Computed values

We ran rev-vdW-DF2 on monoclinic Ag₂ZnSiSe₂S₂ (space group C2, monoclinic) and found that its E_form is -0.46 eV atom⁻¹.

When orthorhombic LaNi₄Zn (space group Cmmm, orthorhombic) is calculated with SCAN+rVV10, the E_form is -0.31 eV atom⁻¹.

When tetragonal Fr₂MnI₂Cl₄ (space group I4/mmm, tetragonal) is calculated with HSE06 hybrid DFT, the E_form is -1.40 eV atom⁻¹.

When Cs2HgTe (space group Fm-3m) is calculated with DFT (PBEsol), the E_form is -0.75 eV atom⁻¹.

When trigonal Sc₃InGa₂N₆ (space group P3m1, trigonal) is calculated with PET-OMAD-S (machine-learned potential), the E_form is -1.05 eV atom⁻¹.

We ran HSE06 hybrid DFT on Ba3Zn2As4 (space group C2/m) and found that its E_form is -1.01 eV atom⁻¹.

When tetragonal SrClI (space group P4/nmm, tetragonal) is calculated with r2SCAN meta-GGA, the E_form is -2.50 eV atom⁻¹.

We ran vdW-DF-C09 on LuAlO3 (space group P21/m) (remark: doubtful: it includes the strain energy of another functional's geometry) and found that its E_form is -3.44 eV atom⁻¹.

We ran vdW-DF3-opt1 on tetragonal Pt₅GaP (space group P4/mmm, tetragonal) and found that its E_form is -0.45 eV atom⁻¹.

When rhombohedral Na₂MnSnCl₆ (space group R3, rhombohedral) is calculated with HSE06 hybrid DFT, the E_form is -1.55 eV atom⁻¹.

We ran MACE-MPA-0 (machine-learned potential) on trigonal Pb₅SnS₅Te (space group P3m1, trigonal) and found that its E_form is -0.45 eV atom⁻¹.

When trigonal In₃Al₃P₂Sb₄ (space group P3m1, trigonal) is calculated with r2SCAN+SOC, the E_form is -0.27 eV atom⁻¹.

When monoclinic In₄AlAs₃Sb₂ (space group Cm, monoclinic) is calculated with HSE06 hybrid DFT (remark: doubtful: it includes the strain energy of another functional's geometry), the E_form is -0.32 eV atom⁻¹.

When YZrSnC (space group P-3m1) is calculated with DFT-LDA, the E_form is -0.73 eV atom⁻¹.

When MgScZr (space group I4mm) is calculated with r2SCAN meta-GGA, the E_form is -0.05 eV atom⁻¹.

We ran OFR2 on Ni2AgIn (space group P4/mmm) and found that its E_form is 0.00 eV atom⁻¹.